Computed values

| Crystal | Symmetry | Case | Method | Remark | Result |
|---|---|---|---|---|---|
| BCl3 adsorbed on α-cristobalite SiO2(101) with 4.9 Cl per nm² | - | coverage 0.61 per nm², intact | RPBE-D3//r²SCAN+rVV10 | not checked against measurements | adsorption energy (negative if bound) -0.24 eV |
| Ir atom dissolved interstitially in amorphous Y2Si2O7 | - | defect charge +2, E_F at mid-gap, mean over cells (lowest-energy site in each) | r²SCAN+rVV10 on r²SCAN geometries | not checked against measurements; a learned potential made the glass; the glass settled further in some cells | incorporation energy with respect to bulk Ir 3.89 eV; solution energy referenced to the isolated Ir atom -3.69 eV |
| hydroxylated w-ZnO(10-10), 3.0 OH_t + 3.0 OH_b + 3.0 H2O per nm² | - | surface O atom (bonded to H and Zn, and to Zr of the adsorbate; accepting an H bond from O; 0.1 Å above the adsorbate-free surface's top heavy atom) beside the adsorbed product of the step O-H* + Zr(NMe2)4 → O-Zr(NMe2)3* + HNMe2, surface coverage 0.75 nm⁻² | r²SCAN+rVV10 | the product may have lower forms | O–H bond length 0.97 Å; O–Zn bond length 1.96 Å; O–Zr bond length to the adsorbate 2.23 Å; length of the hydrogen bond accepted from oxygen, measured between H and the acceptor 1.97 Å |
| HfO2 | Pca21 | La on Hf's site, charge 0, spin 1/2, about C1 symmetry, nucleus: O with 1 O at 2.08 Å and 4 Hf at 2.19 to 2.32 Å, 2.08 Å from the atom with the most spin | HSE06 | a lower, rearranged state exists; the electron may be partly the host's own | Fermi contact hyperfine coupling a_iso of ¹⁷O -70.9 MHz; uniaxial hyperfine constant b of the oxygen-17 nucleus (A∥ = a + 2b) -64.7 MHz; e²qQ/h for ¹⁷O -6.29 MHz; η 0.25; spin density integrated over the atom's Voronoi cell 0.393 electrons; s contribution to the site's PAW-sphere spin magnetisation 0.011 electrons |
| fluorinated (0001)-oriented alpha-phase Al2O3, fluorine areal density 10.2×10¹⁴ cm⁻² | - | ligand transfer F* + Ga(NMe2)3 → NMe2* + GaF(NMe2)2, which hands NMe2 to a top Al atom (originally bonded to 2 O and 2 F), A = 1.37 nm² per surface cell | HSE06-D3(BJ)//r²SCAN+rVV10 | r2SCAN+rVV10 missed its lab check on barriers; a higher saddle may lie on the way; a lower path may exist; the saddle may be that of another motion; the starting site has a lower form | reaction barrier with respect to the adsorbed reactant 1.59 eV; transition-state energy vs. reactants at infinite separation -0.71 eV; reverse barrier from the adsorbed products 1.14 eV; effective activation energy E_a,eff (largest uphill climb from any state to a later one, desorption included) 2.29 eV |
| tetragonal rutile SnO2 | - | substitutional C impurity at the O site (C_O), N↑ − N↓ equivalent to 0 μB at q = 0 and 1 μB at q = -1 | HISS | one charge is never the lowest (negative U); a lower electronic state was found; such barriers missed their lab check, and real ones can be far lower | classical electron trapping barrier from configuration-coordinate potential energy curves, defect charge 0 before capture 0.04 eV; Marcus electron-capture barrier, q = 0 0.04 eV; classical hole-capture energy barrier from the crossing of the configuration-coordinate curves, initial charge -1 1.03 eV; nonradiative hole capture barrier in the Marcus approximation, charge state -1 before capture 0.95 eV |
| bare NiAl(110) | - | C atom (bonded to H, 2 C and Mg; one of 5 alike) of adsorbed MgCp2 (with a ligand detached from its metal), coverage 1.08 per nm² | RPBE ΔSCF on r²SCAN+rVV10 geometries | its lab check passed, but had no case like this; partly dissociated, with a bond stretched by over 18% | C 1s binding energy (referenced to the Fermi level, calibrated to one measured line) 284.20 eV |
| SiH3N(CH3)2* → N(CH3)2* + SiH3* on C54-TiSi2(111) (Si-terminated) with 13.2 F/nm² preadsorbed | - | lateral cell area: 1.36 nm² | harmonic transition-state theory on optB88-vdW//rev-vdW-DF2 | the same calculation in rev-vdW-DF2 missed its lab check on clean surfaces' barriers; the surface itself rearranges; the layer rearranges into a lower form than its reference; it may split as it lands; the layer has a lower arrangement that the search missed; the barrier may be too high, as the path starts above the reactants' lowest state; counts from the reactant's rearranged layer; the top may be too high, as its layer is in a higher form than the reactant's; the search may have missed a lower arrangement of the layer; may include a further rebuilding of the surface; the layer is metastable; may be too fast, as any rise to the separated fragments isn't counted | log10 of the forward rate coefficient in s⁻¹ at 200 °C -6.6; log10 of the forward rate coefficient in s⁻¹ at 300 °C -3.2; log10 of the forward rate coefficient in s⁻¹ at 400 °C -0.9 |
| beta-Ga$_2$O$_3$ | C2/m | Tc-on-Ga substitution, charge +1, spin 3/2, on the Ga site with 6 O at a mean 2.00 Å, about Cs symmetry, nucleus: Tc with 6 O at 1.97 to 2.05 Å, part of the defect and with the most spin | HSE06 | transition-metal guests' couplings missed their lab check; the orbital term is left out, and may be large | principal value of A(⁹⁹Tc) smallest in magnitude -327 MHz; intermediate-magnitude principal value of the ⁹⁹Tc hyperfine tensor -337 MHz; largest-magnitude principal value of the ⁹⁹Tc hyperfine tensor -343 MHz; core-polarization contribution to the ⁹⁹Tc isotropic hyperfine coupling -79.6 MHz |
| Zn on Si's site near the interface of amorphous SiO2 on amorphous InGaZnO4 | - | 0.8 Å into the amorphous SiO2 from interface 2, at a site bonded to 4 O | HSE06 | one site in one model | M_tot (spin) for charge state -1 1 Bohr magnetons; nearest-neighbor distance of the Zn atom, to O, charge state -1 1.894 Å; Q(Zn) from IAO analysis, charge state -1 1.55 e; Hirshfeld spin on the main spin-bearing atom, O, q = -1 0.75 Bohr magnetons |
| amorphous InGaZnO4 with 6.9 OH/nm² | - | band of the wag of CH2 bonded to C and Zn (mixed with the rock of CH3 bonded to C; one mode per cell) at the reacting site after the step O-H* + ZnEt2 → O-ZnEt* + C2H6, A_cell = 1.2 nm² | PBEsol | not checked against measurements; one small patch, and a learned potential made the glass; the product may have lower forms; rough, from few k-points | I_IR per cell (in-plane, x + y) 4.3 km/mol |
| fourth transition state in the aqueous cleavage of the Si-Si bond of SiF3-SiF3 (a cluster model of silicon) by F⁻ | - | 3 further explicit waters, etchant at 1 mol/L, associative path; at this point: H transfer | ωB97M-V/SMD//B3LYP-D4 | - | charge of the central Si in Knizia's intrinsic atomic orbital scheme 2.07 e; net atomic charge of the leaving Si from IAO population analysis 1.09 e |
| zinc-blende-type ZnO alloyed with Na and Ga at cation fractions of 4.17% and 4.17%, respectively | - | fully relaxed, single Zn44Na2Ga2O48 SQS | LDA | the same calculation in HSE06 missed its lab check | calculated electronic band gap (counting any defect levels) 0.48 eV |
| InF3(01-12) slab | - | ligand transfer F* + Ga(NMe2)3 → NMe2* + GaF(NMe2)2, which hands NMe2 to a top In atom (originally bonded to 6 F), A = 1.17 nm² per surface cell | ωB97M-V//r²SCAN+rVV10 | not checked against measurements | net reaction energy including product desorption, relative to the separated reactants, for the lowest-energy surface form found -0.44 eV |
| clean Cu(111) | - | C atom (bonded to 3 H and N; one of 6 alike) of intact adsorbed SiMe(NMe2)3, surface coverage 1.14 nm⁻² | PBEsol ΔSCF on r²SCAN+rVV10 geometries | its lab check passed, but had no case like this; the hole is probably overscreened in this small cell | C 1s binding energy (referenced to the Fermi level, calibrated to one measured line) 285.74 eV |
| 4-atom Sn nucleus on an Ir(111) substrate | - | lowest-energy structure found, unreacted with the surface | r²SCAN+rVV10 | this method missed its lab check | E_b = [n E_adatom/slab − E_cluster/slab − (n − 1) E_slab]/n 0.04 eV; binding energy of one atom to the rest of the adsorbed cluster, relative to an isolated adatom (positive if bound) -0.01 eV; cluster binding energy per atom with respect to atoms in vacuum (> 0 if bound) 4.99 eV; E_frag (2 + 2 atoms, fragments adsorbed) -0.03 eV |